{"compound": "orthorhombic KV3O7", "space_group": "Pmmn", "system": "temperature: 300", "method": "r2SCAN meta-GGA", "remark": "without scattering by spins", "lattice thermal conductivity in its best direction at 300 K by the Boltzmann equation in r2SCAN [W/(m K)]": 1.87, "mean lattice thermal conductivity with one isotope of each element at 300 K by the Boltzmann equation in r2SCAN [W/(m K)]": 1.41, "lattice thermal conductivity along a at 300 K by the Boltzmann equation in r2SCAN [W/(m K)]": 1.72, "lattice thermal conductivity along b at 300 K by the Boltzmann equation in r2SCAN [W/(m K)]": 1.87, "lattice thermal conductivity along c at 300 K by the Boltzmann equation in r2SCAN [W/(m K)]": 0.64}
{"compound": "rhombohedral Bi2Sb2Se3", "space_group": "R-3m", "method": "Meep, on r2SCAN+D4", "wire-grid extinction ratio at 193 nm [dB]": 5.4, "wire-grid transmittance at 193 nm [%]": 19}
{"compound": "LiHfPd", "space_group": "P4/nmm", "method": "r2SCAN meta-GGA", "density [g/cm³]": 9.47, "energy above competing phases [meV/atom]": -19, "cohesive energy [eV/atom]": 4.50, "states at Fermi level [per eV per atom]": 0.34}
{"compound": "Cs2PSe5", "space_group": "P-1", "method": "r2SCAN+rVV10", "calculated band gap [eV]": 1.7}